When a complex of yttrium at the aluminum position and titanium at the aluminum position in w-aluminum nitride (charge 0, spin 1/2, about Cs symmetry, nucleus: Al with 4 N at 1.88 to 1.92 Å, 2.99 Å from the atom with the most spin) is calculated with PBEsol on HSE06 geometries, the quadrupole coupling eQVzz/h of ²⁷Al is 2.84 MHz and the net spin on the atom (in its Voronoi cell) is 0.012 electrons.
When C on O's site next to La on Al's site in alpha-Al2O3 (R-3c) (charge +1, spin 1/2, about C1 symmetry, nucleus: Al with 4 O at 1.75 to 2.14 Å and 1 C at 1.94 Å, 1.94 Å from the atom with the most spin) is calculated with DFT-HSE06 (remark: this charge is never the stable one; the sign means little, as η is near 1), the quadrupole coupling eQVzz/h of ²⁷Al is -9.76 MHz and the field-gradient asymmetry η is 0.97.